Within r2SCAN+rVV10, AuSiP (space group R3m, #160) is found to have a density of 7.07 g/cm³, an energy above competing phases of -97 meV/atom and a cohesive energy of 4.26 eV/atom.
Within DFT-r2SCAN, BaSr(O2)2 (space group C2/m) is found to have a density of 4.98 g/cm³ and an energy above competing phases of 40 meV/atom.
ReSn₄Cu₇Se₄S₈ (space group P1) was studied in DFT-r2SCAN, where its density equals 5.38 g/cm³, its energy above competing phases equals 128 meV/atom, its cohesive energy equals 3.69 eV/atom and its states at Fermi level equals 0.28 per eV per atom.
Within DFT-r2SCAN, ZnGeTeO$_{6}$ (space group P312, #149) is found to have a density of 6.19 g/cm³, an energy above competing phases of 9 meV/atom and a cohesive energy of 4.17 eV/atom.
Within r2SCAN+rVV10, InSbTe3 (space group P21/m) is found to have a density of 6.39 g/cm³, an energy above competing phases of 13 meV/atom, a cohesive energy of 2.85 eV/atom and a states at Fermi level of 0.04 per eV per atom.
Ru$_{2}$Ir (space group Cmcm, #63) was studied in DFT-r2SCAN, where its density equals 15.91 g/cm³, its energy above competing phases equals -1 meV/atom, its cohesive energy equals 6.63 eV/atom and its states at Fermi level equals 0.78 per eV per atom.
Fe$_{5}$Ga$_{3}$ (space group Cmmm, #65) was studied in r2SCAN+rVV10, where its density equals 8.07 g/cm³, its energy above competing phases equals 27 meV/atom, its cohesive energy equals 4.32 eV/atom and its states at Fermi level equals 0.37 per eV per atom.
ordered Cd$_{0.5}$Zn$_{0.5}$Te$_{0.25}$Se$_{0.75}$ (space group C2, #5) was studied in r2SCAN+rVV10, where its density equals 5.62 g/cm³, its energy above competing phases equals 25 meV/atom and its cohesive energy equals 2.78 eV/atom.
PbSb2O6-type SrSb$_{2}$O$_{6}$ (space group P$\bar{3}$1m, #162) was studied in DFT-r2SCAN, where its density equals 5.42 g/cm³, its energy above competing phases equals -104 meV/atom and its cohesive energy equals 4.74 eV/atom.
Within DFT-r2SCAN, 3C-SiC (ISPIN = 1) is found to have a density of 3.22 g/cm³ and a cohesive energy of 6.44 eV/atom. In experiments on SiC (cubic, F-43m), the density is 3.2 g/cm³ (298 K). In experiments on SiC (β (cubic), F-43m), the cohesive energy is 6.34 eV per atom.
SiAs2Te4 (space group R-3m) was studied in rev-vdW-DF2, where its density equals 6.07 g/cm³, its energy above competing phases equals 68 meV/atom and its states at Fermi level equals 0.04 per eV per atom.
Within r2SCAN+rVV10, SrIrIn$_{2}$ (space group Cmcm, #63) is found to have a density of 8.89 g/cm³, an energy above competing phases of -30 meV/atom, a cohesive energy of 4.22 eV/atom and a states at Fermi level of 0.48 per eV per atom.
Hf$_{2}$InB (space group P6$_{3}$/mmc, #194) was studied in DFT-r2SCAN, where its density equals 10.55 g/cm³, its energy above competing phases equals 60 meV/atom, its cohesive energy equals 5.84 eV/atom and its states at Fermi level equals 0.48 per eV per atom.
BaBi$_{2}$O$_{4}$ (space group C2/m, #12) was studied in DFT-r2SCAN, where its density equals 6.82 g/cm³, its energy above competing phases equals -28 meV/atom and its cohesive energy equals 4.37 eV/atom.
Ti$_{5}$VRh$_{6}$ (space group Immm, #71) was studied in DFT (LDA), where its density equals 9.07 g/cm³, its energy above competing phases equals 6 meV/atom and its states at Fermi level equals 0.57 per eV per atom.
Pt$_{7}$SnSi$_{2}$ (space group I4/mmm, #139) was studied in DFT-r2SCAN, where its density equals 16.21 g/cm³, its energy above competing phases equals 5 meV/atom, its cohesive energy equals 5.86 eV/atom and its states at Fermi level equals 0.33 per eV per atom.
Within DFT-r2SCAN, AgZn$_{2}$AlO$_{4}$ (space group Pmn2$_{1}$, #31) is found to have a density of 5.61 g/cm³ and a cohesive energy of 4.43 eV/atom.
MgMnTi$_{2}$O$_{6}$ (space group R3, #146) was studied in r2SCAN+U+rVV10, where its density equals 4.29 g/cm³ and its energy above competing phases equals 3 meV/atom.
Ag$_{2}$CuSnS$_{4}$ (space group I$\bar{4}$2m, #121) was studied in r2SCAN+rVV10, where its density equals 5.02 g/cm³, its energy above competing phases equals 43 meV/atom, its cohesive energy equals 3.57 eV/atom and its states at Fermi level equals 0.63 per eV per atom.
Within DFT-r2SCAN, YAg$_{7}$Al$_{5}$ (space group Imm2, #44) is found to have a density of 7.18 g/cm³, an energy above competing phases of -9 meV/atom, a cohesive energy of 3.45 eV/atom and a states at Fermi level of 0.31 per eV per atom.
Within DFT-r2SCAN, Mo$_{2}$CuP (space group C2/m, #12) is found to have a density of 8.89 g/cm³, an energy above competing phases of 124 meV/atom, a cohesive energy of 4.87 eV/atom and a states at Fermi level of 0.66 per eV per atom.
AuAlSe$_{2}$ (space group P4$_{2}$/m, #84) was studied in r2SCAN+rVV10, where its density equals 5.77 g/cm³, its energy above competing phases equals 66 meV/atom and its cohesive energy equals 3.82 eV/atom.
Within DFT-r2SCAN, Y$_{11}$Ir$_{4}$Tl$_{9}$ (space group Cmmm, #65) is found to have a density of 10.02 g/cm³, an energy above competing phases of -12 meV/atom, a cohesive energy of 4.49 eV/atom and a states at Fermi level of 0.51 per eV per atom.
La$_{5}$Si$_{2}$Bi$_{2}$ (space group Cmce, #64) was studied in r2SCAN+rVV10, where its density equals 6.97 g/cm³, its energy above competing phases equals 16 meV/atom, its cohesive energy equals 4.96 eV/atom and its states at Fermi level equals 0.69 per eV per atom.
Within DFT-r2SCAN, WO$_{3}$ (space group P2$_{1}$/c, #14) is found to have a density of 7.25 g/cm³, an energy above competing phases of -49 meV/atom and a cohesive energy of 6.44 eV/atom. In the lab, WO3 (triclinic, P-1) shows a density of 7.16 g/cm³ and a cohesive energy of 6.3084 eV per atom (0 K).
Within r2SCAN+rVV10, ScNbNi$_{2}$Sn$_{2}$ (space group I$\bar{4}$2d, #122) is found to have a density of 7.56 g/cm³, an energy above competing phases of -117 meV/atom and a cohesive energy of 5.23 eV/atom.
Within DFT-r2SCAN, Ca2TiO4 (space group I4/mmm) is found to have a density of 3.68 g/cm³, an energy above competing phases of 43 meV/atom and a cohesive energy of 6.23 eV/atom.
Ba$_{24}$CrW$_{7}$O$_{48}$ (space group Fm$\bar{3}$m, #225) was studied in DFT-HSE06, where its density equals 6.56 g/cm³ and its energy above competing phases equals 129 meV/atom.
Within DFT-r2SCAN, Cr$_{5}$SiB$_{2}$ (space group I4/mcm, #140) is found to have a density of 6.15 g/cm³, an energy above competing phases of 27 meV/atom, a cohesive energy of 4.58 eV/atom and a states at Fermi level of 0.34 per eV per atom.
Within DFT-r2SCAN, CaYCu$_{4}$Si$_{4}$ (space group P4/mmm, #123) is found to have a density of 5.21 g/cm³, an energy above competing phases of -2 meV/atom, a cohesive energy of 4.58 eV/atom and a states at Fermi level of 0.24 per eV per atom.
Within DFT-r2SCAN, Ca$_{7}$MgIr$_{16}$O$_{48}$ (space group P$\bar{1}$, #2) is found to have a density of 7.57 g/cm³ and a cohesive energy of 5.08 eV/atom.
CaNi$_{2}$O$_{4}$ (space group Cmcm, #63) was studied in DFT-r2SCAN, where its density equals 5.35 g/cm³, its energy above competing phases equals 48 meV/atom, its cohesive energy equals 4.93 eV/atom and its states at Fermi level equals 0.18 per eV per atom.